First-principles data

At the SevenNet-l3i5 (machine-learned potential) level, NaLiTi4O8 [F-43m, #216] shows a G_VRH of 45.48 GPa, a Young's modulus (Voigt–Reuss–Hill average) of 121.9 GPa, a highest zone-center phonon frequency of the computed cell of 650.9 cm^-1, a ΔE_mix vs. I41/amd LiTi2O4 and I41/amd NaTi2O4 of 5.942 meV per atom and a Poisson's ratio (Voigt–Reuss–Hill average) of 0.340.